InB$_{2}$N$_{3}$ (#193)
functional: rev-vdW-DF2
crystallographic density D$_{x}$: 4.053 g/cm³
average nearest-neighbor distance: 1.566 angstrom
a-axis lattice constant: 4.895 angstrom
cell parameter along the c axis: 7.046 angstrom
mean In-site bond distance (CN = 3): 2.031 angstrom

MgCdPb2O6 (R3)
functional: DFT (PBE)
crystallographic density D$_{x}$: 7.967 g/cm³
average nearest-neighbor distance: 2.153 angstrom
a-axis lattice constant: 5.626 angstrom
cell parameter along the c axis: 14.76 angstrom
mean Pb-site bond distance (CN = 6): 2.222 angstrom

HgMg$_{3}$S$_{4}$ (#156)
functional: DFT (PBE)
crystallographic density D$_{x}$: 3.475 g/cm³
average nearest-neighbor distance: 2.483 angstrom
a-axis lattice constant: 4.100 angstrom
cell parameter along the c axis: 13.19 angstrom
mean Mg-site bond distance (CN = 4): 2.477 angstrom

cubic perovskite BaFeO$_{3}$, ↑↓↑↓ spin stacking of (111) planes
functional: DFT (PBE)
crystallographic density D$_{x}$: 6.372 g/cm³
average nearest-neighbor distance: 2.153 angstrom
lab value: BaFeO3 (perovskite type): density 6.303 g/cm³ (X-ray cell volume)

CaTaFe$_{4}$ (#216)
functional: DFT (PBEsol)
crystallographic density D$_{x}$: 8.927 g/cm³
average nearest-neighbor distance: 2.578 angstrom
a-axis lattice constant: 6.915 angstrom
mean Ta-site bond distance (CN = 16): 2.898 angstrom

NbWO$_{5}$ (#107)
functional: DFT (PBE)
crystallographic density D$_{x}$: 4.527 g/cm³
average nearest-neighbor distance: 1.886 angstrom
a-axis lattice constant: 5.280 angstrom
cell parameter along the c axis: 9.388 angstrom
mean Nb-site bond distance (CN = 5): 1.944 angstrom

Sc2BiRuO6 (R3)
functional: DFT (PBEsol)
crystallographic density D$_{x}$: 6.787 g/cm³
average nearest-neighbor distance: 2.071 angstrom
a-axis lattice constant: 5.435 angstrom
cell parameter along the c axis: 14.23 angstrom
mean Ru-site bond distance (CN = 6): 2.052 angstrom

NbMoN$_{2}$ (#25)
functional: DFT (PBEsol)
crystallographic density D$_{x}$: 8.775 g/cm³
average nearest-neighbor distance: 2.188 angstrom
a-axis lattice constant: 2.837 angstrom
b lattice parameter: 2.889 angstrom
cell parameter along the c axis: 5.006 angstrom
mean Nb-site bond distance (CN = 6): 2.194 angstrom

Hf2Si6C5Ge3 (P3m1)
functional: rev-vdW-DF2
crystallographic density D$_{x}$: 5.734 g/cm³
average nearest-neighbor distance: 2.054 angstrom
a-axis lattice constant: 3.257 angstrom
cell parameter along the c axis: 25.33 angstrom
average Hf-site bond length (first coordination sphere): 2.071 angstrom

TiSi$_{3}$O$_{8}$ (#42)
functional: DFT (PBEsol)
crystallographic density D$_{x}$: 1.858 g/cm³
average nearest-neighbor distance: 1.632 angstrom
a-axis lattice constant: 5.392 angstrom
b lattice parameter: 12.84 angstrom
cell parameter along the c axis: 13.43 angstrom
mean Ti-site bond distance (CN = 4): 1.793 angstrom

LiTaO$_{3}$ (#148), ordering with R3 symmetry, 57% of pairs unlike
functional: DFT (PBE)
crystallographic density D$_{x}$: 5.165 g/cm³
average nearest-neighbor distance: 1.880 angstrom
a-axis lattice constant: 5.390 angstrom
cell parameter along the c axis: 36.17 angstrom
lab value: LiTaO3 (R3c): density 7450 kg/m³, or 7.45 g/cm³ (single crystal, trigonal 3m)

MgCdZn$_{2}$O$_{4}$ (#1), ordering with P1 symmetry, 47% of pairs unlike
functional: DFT (PBE)
crystallographic density D$_{x}$: 5.141 g/cm³
average nearest-neighbor distance: 2.017 angstrom
a-axis lattice constant: 6.363 angstrom
b lattice parameter: 6.771 angstrom
cell parameter along the c axis: 7.977 angstrom